Simulation summary

ordered ZnS0.5Se0.5 (P3m1) ((0001) biaxial strain, ε = -1.5%) was studied in GGA-PBE, where its frequency of the lowest Γ-point optical mode (negative values denote imaginary frequencies) equals 55.95 cm⁻¹, its average ε_∞ equals 6.487 and its mean long-wavelength refractive index equals 2.547.
hexagonal diamond Si (uniaxial strain ε = +1.6% along [0001]) was studied in modified Tersoff (force field), where its frequency of the lowest Γ-point optical mode (negative values denote imaginary frequencies) equals 203.1 cm⁻¹.
Pt2P (Fm-3m) was studied in PET-OMat-S (machine-learned potential), where its frequency of the lowest Γ-point optical mode (negative values denote imaginary frequencies) equals 117.9 cm⁻¹.
Within revTPSS, HfO2 (P42/nmc) is found to have a frequency of the lowest Γ-point optical mode (negative values denote imaginary frequencies) of 97.15 cm⁻¹.
Within PET-OMat-S (machine-learned potential), HfV2IrO8 (C2/m) is found to have a frequency of the lowest Γ-point optical mode (negative values denote imaginary frequencies) of 71.07 cm⁻¹.
In2ClBr (P4/mmm) was studied in GGA-PBE, where its frequency of the lowest Γ-point optical mode (negative values denote imaginary frequencies) equals -36.65 cm⁻¹.
Within r²SCAN+D3(BJ), YRh3C (Pm-3m) (uniaxial strain ε = +1.5% along [111]) is found to have a frequency of the lowest Γ-point optical mode (negative values denote imaginary frequencies) of 94.46 cm⁻¹.
Within MACE-MPA-0 (machine-learned potential), La3ScO6 (P3m1) is found to have a frequency of the lowest Γ-point optical mode (negative values denote imaginary frequencies) of -55.12 cm⁻¹.
Pt3NiSi4 (Pm) was studied in PET-OMat-S (machine-learned potential), where its frequency of the lowest Γ-point optical mode (negative values denote imaginary frequencies) equals 40.90 cm⁻¹.
Within GGA-PBE, gamma-TiH (P42/mmc) (+3% biaxial strain in the (001) plane) is found to have a frequency of the lowest Γ-point optical mode (negative values denote imaginary frequencies) of 188.4 cm⁻¹.
ordered K0.5Na0.5I (R-3m) (under biaxial strain of +3% in the (0001) plane, other dimensions fixed) was studied in GGA-PBEsol, where its frequency of the lowest Γ-point optical mode (negative values denote imaginary frequencies) equals 45.54 cm⁻¹.
MgAu2SiS4 (Pmn21) was studied in GGA-PBE, where its frequency of the lowest Γ-point optical mode (negative values denote imaginary frequencies) equals 23.26 cm⁻¹.
Within GGA-PBEsol, ScY2AlO6 (R3) (on the lattice of ScIn2AlO6) is found to have a frequency of the lowest Γ-point optical mode (negative values denote imaginary frequencies) of 163.7 cm⁻¹.
AgCu2AuSn2 (I4mm) was studied in PET-MAD-S 1.6 (machine-learned potential), where its frequency of the lowest Γ-point optical mode (negative values denote imaginary frequencies) equals 41.28 cm⁻¹.
Within GGA-PBEsol, ordered Mg0.5Zn0.5O (Pmm2) is found to have a frequency of the lowest Γ-point optical mode (negative values denote imaginary frequencies) of 112.6 cm⁻¹ and an average ε_∞ of 4.157.
TiSiC2 (P63mc) was studied in PET-OMAD-S (machine-learned potential), where its frequency of the lowest Γ-point optical mode (negative values denote imaginary frequencies) equals 100.1 cm⁻¹.
Within PET-OMat-S (machine-learned potential), CrTiWN3 (P3m1) is found to have a frequency of the lowest Γ-point optical mode (negative values denote imaginary frequencies) of 63.58 cm⁻¹.
Within GGA-PBEsol, a two-dimensional crystal of ordered W0.5Mo0.5S2 (in-plane ε_xx = ε_yy = +1.5%) is found to have a frequency of the lowest Γ-point optical mode (negative values denote imaginary frequencies) of 139.7 cm⁻¹.
Within GGA-PBEsol, ordered GeSe0.5S0.5 (P4/mmm) is found to have a frequency of the lowest Γ-point optical mode (negative values denote imaginary frequencies) of -113.2 cm⁻¹.
Zr3Co3GeSi2 (P-62m) was studied in SevenNet-0 (machine-learned potential), where its frequency of the lowest Γ-point optical mode (negative values denote imaginary frequencies) equals 98.54 cm⁻¹.
Ba2LaPO6 (Fm-3m) was studied in SevenNet-0 (machine-learned potential), where its frequency of the lowest Γ-point optical mode (negative values denote imaginary frequencies) equals 104.7 cm⁻¹.
AuAgTe4 (P2/c) (uniaxial strain ε = -0.75% along [010]) was studied in GGA-PBEsol, where its frequency of the lowest Γ-point optical mode (negative values denote imaginary frequencies) equals 47.92 cm⁻¹.
Within PET-OMat-S (machine-learned potential), MgCu5S6 (Cm) is found to have a frequency of the lowest Γ-point optical mode (negative values denote imaginary frequencies) of 61.56 cm⁻¹.
Within MACE-MPA-0 (machine-learned potential), Ca2ZrTiO6 (Pmm2) is found to have a frequency of the lowest Γ-point optical mode (negative values denote imaginary frequencies) of 73.62 cm⁻¹.